Computed values

Task: estimate the SCAN+rVV10 result for I substituting for Te (site 2 of 2) in Zn5STe4 (Cm) (1 in 12) (remark: doubtful: it includes the strain energy of another functional's geometry).
Answer: energy of substitution 1.2 eV

Task: estimate the r2SCAN result for the Au_Ge defect in Heusler FeCo2Ge (site fraction 1/8) (remark: doubtful).
Answer: spin polarization near the Fermi level 14.86 %

Q: What does PBEsol give for the Bi2 Li3 Sm1(11-20) surface (P-3m1) (4.7 Å thin film)?
A: The average nearest-neighbor distance is 2.880 Å, the separation of the film's two opposite outermost atomic planes is 3.015 Å and the minimum atomic pair distance r_min is 2.816 Å.

Task: estimate the vdW-DF-cx result for Ti4AuC2As (P-6m2).
Answer: near-Fermi-level density of states (DOS, window half-width ≈ 0.4 eV) 0.656 states/eV per atom

Task: estimate the HSE06 result for the Ca1 Pd2 Sn1(100) surface (Pmmn) (11.4 Å thin film).
Answer: near-Fermi-level density of states (DOS, window half-width ≈ 0.2 eV) 0.372 states/eV per atom

Task: estimate the HSE12s result for the Cr_W defect (3-fold site) in Al1 C2 Nb2 W1 (P3m1) (site fraction 1/8) (remark: doubtful: the cells may differ in a second way, such as a distortion that only some of them made, so their differences needn't come from the stated change).
Answer: near-Fermi-level density of states (DOS, window half-width ≈ 0.4 eV) 0.331 states/eV per atom

Q: What does HSE06 give for Zr3PdHg4 (I4/mmm)?
A: The near-Fermi-level density of states (DOS, window half-width ≈ 0.4 eV) is 0.633 states/eV per atom.

Q: What does r2SCAN give for the beta-diniobium carbide(10-10) surface (20.2 Å thin film)?
A: The average nearest-neighbor distance is 2.158 Å, the separation of the film's two opposite outermost atomic planes is 18.66 Å and the minimum atomic pair distance r_min is 2.027 Å.

Measurements on undoped As2Te3 (C2/m) find a band gap of 1.0 eV (298 K).
Task: estimate the r2SCAN+rVV10 result for the Be_As defect (6-fold site) in alpha-arsenic telluride (Be doping level: 8.33%).
Answer: calculated widest band gap in the vicinity of the Fermi level 0.495 eV and calculated ε(lowest unoccupied) − ε(highest occupied) 0.000 eV

Q: What does r2SCAN give for In2 S7 Sn3 (P2_1/m)?
A: The a is 11.53 Å, the b-axis length is 3.793 Å and the unit-cell parameter c is 13.23 Å.

Task: estimate the PBEsol result for Co1 Cu4 Ni5 (P4/mmm).
Answer: a 2.468 Å and unit-cell parameter c 17.57 Å

Q: What does vdW-DF2 give for a neutral Ti vacancy in K2TiWN4 (I-4) (40-atom cell)?
A: The calculated widest band gap in the vicinity of the Fermi level is 1.831 eV and the calculated ε(lowest unoccupied) − ε(highest occupied) is 0.018 eV.

Task: estimate the r2SCAN result for the V_P^{0} defect (site 5 of 5) in Al1 In6 P5 Sb2 (R3m) (supercell of 42 atoms) (remark: doubtful).
Answer: total spin moment m_s of the cell 0.375 μ_B and maximum atom-resolved spin moment 0.026 μ_B

Task: estimate the SOGGA result for a neutral As vacancy in UAsS (I4/mmm) (30-atom cell).
Answer: near-Fermi-level density of states (DOS, window half-width ≈ 0.4 eV) 1.675 states/eV per atom, spin polarization near the Fermi level 64.37 % and maximum atom-resolved spin moment 1.941 μ_B

Task: estimate the r2SCAN+SOC result for the Cu3 Pt1(0001) surface (P6_3/mmc) (6.3 Å thin film).
Answer: surface energy per unit area 1.6 J/m²

Task: estimate the r2SCAN+SOC result for the Ca1 Rh1 Sn2(001) surface (Cmcm) (14.9 Å thin film).
Answer: surface energy per unit area 0.9 J/m²

Q: What does HISS+SOC give for the ordered W0.5Mo0.5Pt2(110) surface (P4/mmm) (5.8 Å thin film) (remark: doubtful: it includes the strain energy of another functional's geometry)?
A: The surface energy per unit area is 2.9 J/m².

Task: estimate the PBEsol result for the Hf_Ta defect in Mo3 Ta1 W5 (P-1) (site fraction 1/4).
Answer: energy of substitution 0.3 eV

Task: estimate the r2SCAN result for Ge1 O6 W1 Zn1 (P-31c).
Answer: effective mass of electrons 1.19 m₀

Q: What does r2SCAN give for the V_Zn^{0} defect (next to 4 Sc and 4 Zn) in Ag1 Sc1 Zn2 (F-43m) (supercell of 32 atoms)?
A: The near-Fermi-level density of states (DOS, window half-width ≈ 0.4 eV) is 0.439 states/eV per atom.

Task: estimate the LDA result for Pt substituting for Si in ThSi2-type YSi2 (I41/amd) (1 in 20) (remark: doubtful: it includes the strain energy of another functional's geometry).
Answer: energy of substitution -2.7 eV

Task: estimate the LDA result for the V_Se^{0} defect (site 1 of 3) in Sc6 Se5 Zn1 (C2/m) (relative to the pure elements, supercell of 36 atoms) (remark: doubtful: it includes the strain energy of another functional's geometry).
Answer: E_f 4.5 eV

Q: What does PBE0 give for Au1 Bi1 Cs2 (Cmcm)?
A: The calculated band-gap energy is 1.9 eV.

Task: estimate the HSE06 result for a (100)-oriented slab of Co1 Rh2 W1 (film thickness ca. 8 Å, {0001} surface in the underlying hexagonal setting, Ir substitution at the outermost Co positions).
Answer: near-Fermi-level density of states (DOS, window half-width ≈ 0.2 eV) 0.326 states/eV per atom, spin polarization near the Fermi level -10.54 % and maximum atom-resolved spin moment 2.057 μ_B

Task: estimate the PBEsol result for Cd3 Hg4 Mg1 Te8 (Pm).
Answer: calculated ε(lowest unoccupied) − ε(highest occupied) 0.066 eV and calculated widest band gap in the vicinity of the Fermi level 0.278 eV

Task: estimate the HISS result for a (100)-oriented slab of Co1 Pt2 Rh6 (~11 Å thick, indexed on the ordered crystal's axes, outermost Rh replaced by Ir).
Answer: calculated band-gap energy 0.0 eV

Task: estimate the PBEsol result for the C_N defect (next to 3 Ta and 3 W) in N4 Ta1 W3 (P-6m2) (site fraction 1/16).
Answer: near-Fermi-level density of states (DOS, window half-width ≈ 0.4 eV) 0.414 states/eV per atom

Task: estimate the r2SCAN+SOC result for the F1 I1 Rb1(001) surface (I4/mmm) (10.3 Å thin film).
Answer: surface energy per unit area 0.9 J/m²

Q: What does r2SCAN give for the Al3 Cu1 Pd2(11-20) surface (P-3m1) (4.3 Å thin film)?
A: The surface energy per unit area is 1.3 J/m².

Task: estimate the PBEsol result for Re6 Si1 Ta3 V2 (Cmmm).
Answer: near-Fermi-level density of states (DOS, window half-width ≈ 0.4 eV) 0.441 states/eV per atom and mixing energy relative to V5Re6Si and Ta5Re6Si in the Cmmm structure 35.34 meV per atom

Task: estimate the PBEsol result for Ba1 Cu1 Mg1 (P4/nmm).
Answer: bulk modulus 19 GPa

Q: What does PBEsol give for Zr substituting for Ti (12-fold site) in Ti6Ga2P (P-62m) (1 in 18)?
A: The near-Fermi-level density of states (DOS, window half-width ≈ 0.4 eV) is 0.976 states/eV per atom.